First-principles data

m-ZrO2(-111) fluorinated to 18.0 F per nm², reaction ZrH3* + F* → Zr vacancy + ZrH3F(g) at a top Zr atom (originally bonded to 6 F; already out on the surface, 6.4 Å from its lattice site), surface: rebuilt, cell area: 1.33 nm²
functional: RPBE//r2SCAN+rVV10
remark: not checked against measurements; includes a rearrangement of the surface; the surface has many rebuilt forms, and lower ones may exist; the surface is metastable, as it has a lower form
E_des of the etch product: 1.35 eV

GaF3 in amorphous form, reaction Ga(C2H5)* + 2 F* → Ga vacancy + GaF2(C2H5)(g) at a top Ga atom (originally bonded to 5 F), in-plane supercell area: 1.39 nm2
functional: RPBE//r2SCAN+rVV10
remark: not checked against measurements; one site of one small amorphous model
E_des of the etch product: 1.85 eV

pristine bixbyite Y2O3(111) surface, reaction YCl3(PEt3)* + 3 H* (on O) → Y vacancy holding 3 H + YCl3(PEt3)(g) at a top Y atom (originally bonded to 5 O), in-plane supercell area: 1.94 nm2
functional: r2SCAN+rVV10
remark: not checked against measurements; a state may be metastable
E_des of the etch product: 6.71 eV

(01-12) surface of α-AlF3 at its pentacoordinate site, reaction Al(PEt3)* + 3 F* → Al vacancy + AlF3(PEt3)(g) at a top Al atom (originally bonded to 5 F), in-plane supercell area: 1.92 nm2
functional: r2SCAN+rVV10
remark: not checked against measurements
E_des of the etch product: 5.98 eV